Calculated properties

crystal	space group	system	functional	remark	result	measured
WMoSe3Te	-	2D form, uniaxially strained by -1.5% along a shortest lattice vector	PBEsol	doubtful	E_vac − E_VBM 5.30 eV	-
Ti2MoFe	P2/m, #10	uniaxial [001] strain of -2%	PBE	-	net spin moment 0.08 μB/atom	-
In4NPAs2	Cm	Cm order with 46% unlike pairs	r²SCAN	-	density of states within about 0.4 eV of the Fermi energy 0.068 states/eV per atom	-
PdPt2Co3O6	C2/m, #12	at 8 GPa	PBEsol	-	atomic volume 9.8 Å³ per atom	-
Na3Li3CdBr8	C2/m, #12	biaxial ε_∥ = +0.75%, (100) plane	PBEsol	-	atomic volume 24.9 Å³ per atom	-
2H-WSe2	P63/mmc	-3.6% biaxial strain in the (0001) plane	PBE+D3(BJ)	-	frequency of the lowest Γ-point optical mode (negative values denote imaginary frequencies) 28.32 cm⁻¹	-
HfSi2N4	R3m	-3% biaxial strain in the (11-20) plane, other dimensions held	PBEsol	-	mean NN distance 1.840 Å; shortest Hf–X distance (X in the first shell) 1.945 Å; d_max from Hf to its first coordination shell 2.086 Å	-
δ-GaSe	-	biaxial ε_∥ = -1.2%, (0001) plane	CHGNet 0.3.0+D3(BJ) (machine-learned potential)	-	E_strained − E_unstrained 1.377 meV/atom; average in-plane stress (tensile positive) -0.834 GPa	-
Mn2Pd3Ni3	P-4m2	-	MACE-MPA-0 (machine-learned potential)	-	frequency of the lowest Γ-point optical mode (negative values denote imaginary frequencies) 103.1 cm⁻¹	-
Sr2ScTaO6	P4/mmm, #123	-	HSE06	-	theoretical minimum vertical band gap 2.829 eV	-
Zr3Al	Pm-3n, #223	-	AM05	-	density of states within about 0.2 eV of the Fermi energy 1.140 states/eV per atom	-
hcp Pd	P63/mmc, #194	-	PBE	doubtful	density of states within about 0.2 eV of the Fermi energy 2.440 states/eV per atom	-
MnFeAs	P-62m, #189	biaxial ε_∥ = +2%, (0001) plane	WC	-	density of states within about 0.2 eV of the Fermi energy 0.599 states/eV per atom; spin polarization near the Fermi level -59.91 %; maximum atom-resolved spin moment 2.844 Bohr magnetons	unstrained MnFeAs (tetragonal, P4/nmm): ordered moment 3.6 μB (for Mn, 290 K)
CuBr	P63mc	-	HSE06	-	theoretical energy gap 2.26 eV	CuBr (cubic (Td), F-43m): band gap 3.08 eV (single crystal, direct)
HgMg3S4	Cm, #8	-	SevenNet-0 (machine-learned potential)	without LO-TO splitting	ω_max(Γ) 314 cm⁻¹	-
MoSSe	-	2D form, biaxial strain ε_∥ = -2%	GFN1-xTB (tight binding)	without LO-TO splitting	ω_max(Γ) 386 cm⁻¹	-